Simulation summary

Within DFT (PBEsol), CaLa2Mg in P4mm, No. 99 is found to have an elastic constant C13 of 20.91 GPa, an elastic constant C33 of 33.56 GPa, an elastic constant C44 of 25.08 GPa, a Drude plasma energy (mean over directions) of 3.552 eV, a Drude plasma energy (in the basal plane) of 3.827 eV and a Drude plasma energy (along c) of 2.926 eV.
Within DFT (PBEsol), CaRuGa2 in P4/mmm, No. 123 is found to have an elastic constant C13 of 63.28 GPa, an elastic constant C33 of 136.6 GPa, an elastic constant C44 of 65.69 GPa, a Drude plasma energy (mean over directions) of 3.984 eV, a Drude plasma energy (in the basal plane) of 3.902 eV and a Drude plasma energy (along c) of 4.143 eV.
Within DFT (PBEsol), LaCu2Al in R-3m, No. 166 is found to have an elastic constant C13 of 56.36 GPa, an elastic constant C33 of 91.16 GPa, an elastic constant C44 of 20.45 GPa, a Poisson's ratio (Hill average) of 0.329, a longitudinal speed of sound in a polycrystal of 4.342 km/s and a transverse speed of sound in a polycrystal of 2.192 km/s.
Within DFT (PBEsol), ZnSiN2 in R-3m, No. 166 is found to have an elastic constant C13 of 102.8 GPa, an elastic constant C33 of 500.0 GPa, an elastic constant C44 of 65.81 GPa, a Poisson's ratio (Hill average) of 0.284, a longitudinal speed of sound in a polycrystal of 8.443 km/s and a transverse speed of sound in a polycrystal of 4.639 km/s.